α-ZnP2 (space group P43212) by r2SCAN -> phonon cutoff frequency 481 cm^-1, arithmetic mean of the phonon frequencies 265 cm^-1, Debye temperature from the first moment of the phonon density of states 509 K, width of the widest forbidden frequency range between phonon bands 55 cm^-1, zero-point energy correction 49.3 meV atom⁻¹, constant-volume specific heat (Cv, 298 K) 0.502 J/(g K); vs measured: Debye temperature = 465 K (α)
monoclinic Y3ScS6 (space group P21/m, No. 11) by r²SCAN+SOC -> carrier concentration n = p in the undoped material at 600 K 2.3e+14 cm⁻³, carrier concentration n = p in the undoped material at 900 K 3.1e+16 cm⁻³